Calculated properties

formula & case & theory & remark & result \\
\hline
an O vacancy with added H and F near the interface of amorphous SiO2 on amorphous InGaZnO4 & 1.2 Å into the amorphous InGaZnO4 from interface 2 & HISS & one site in one model; includes a wider rearrangement of the stack; a lower structure may be missing; not checked against measurements & passivation reaction energy (negative if exothermic) exchanging atoms with H2 molecules and F2 molecules, Fermi level at mid-gap of amorphous InGaZnO4 -5.55 eV; energy of passivation by HF (exothermic if negative), Fermi level at gap centre of amorphous InGaZnO4 -2.51 eV \\
O vacancy with added H and F near the interface of SiO2 on Si(001) (model 2) & 0.8 Å into the Si from interface 1 & HSE06 & one site in one model; not checked against measurements & ΔE_rxn for passivation against H2 and F2 molecules at a mid-gap E_F of Si (negative exothermic) -3.57 eV; passivation reaction energy (negative if exothermic) from HF (Fermi level at mid-gap of Si) -0.67 eV \\
O vacancy with added H and F near the interface of orthorhombic Hf0.5Zr0.5O2(100) on amorphous SiO2 & 0.3 Å into the orthorhombic Hf0.5Zr0.5O2 from interface 1 & HSE06 & one site in one model; not checked against measurements & passivation reaction energy (negative if exothermic) exchanging atoms with H2 molecules and F2 molecules (Fermi level at mid-gap of orthorhombic Hf0.5Zr0.5O2) -4.09 eV; passivation reaction energy (negative if exothermic) from HF (Fermi level at mid-gap of orthorhombic Hf0.5Zr0.5O2) -1.18 eV \\